Simulation summary

Q: What does HSE06 give for interstitial Ga in zinc-blende GaP (F-43m) (charge 0, spin 1/2, about Cs symmetry, nucleus: P with 4 Ga at 2.33 to 2.36 Å, 5.16 Å from the atom with the most spin) (remark: this charge is never the stable one; the state is in doubt; the isotropic part lacks core polarization)?
A: The isotropic ³¹P hyperfine coupling constant is 52.4 MHz and the ³¹P dipolar HFC A_dip (A∥ = A_iso + 2A_dip) is 4.07 MHz.

Q: What does r2SCAN on HSE06 geometries give for B on Si's site next to P on Si's site in beta-Si3N4 (P63/m) (charge +1, spin 1/2, about C1 symmetry, nucleus: P with 4 N at 1.65 to 1.67 Å, part of the defect, 4.1 Å from the atom with the most spin) (remark: the isotropic part lacks core polarization)?
A: The isotropic ³¹P hyperfine coupling constant is -5.21 MHz and the ³¹P dipolar HFC A_dip (A∥ = A_iso + 2A_dip) is 0.30 MHz.

Task: estimate the DD-PBE0 on HSE06 geometries result for interstitial In in zinc-blende InP (F-43m) (charge +2, spin 1/2, about Td symmetry, nucleus: P with 4 In at 2.55 Å, 10.55 Å from the atom with the most spin, mean of 12 alike) (remark: the isotropic part lacks core polarization).
Answer: isotropic ³¹P hyperfine coupling constant 7.52 MHz and ³¹P dipolar HFC A_dip (A∥ = A_iso + 2A_dip) 0.97 MHz

Task: estimate the r2SCAN on HSE06 geometries result for phosphorus at the silicon position adjacent to gallium at the silicon position in alpha-quartz SiO2 (P3221, No. 154) (charge -1, spin 1/2, about C1 symmetry, nucleus: P with 4 O at 1.54 to 1.70 Å, part of the defect and with the most spin) (remark: this charge is never the stable one; the isotropic part lacks core polarization).
Answer: isotropic ³¹P hyperfine coupling constant 3125 MHz and ³¹P dipolar HFC A_dip (A∥ = A_iso + 2A_dip) 137 MHz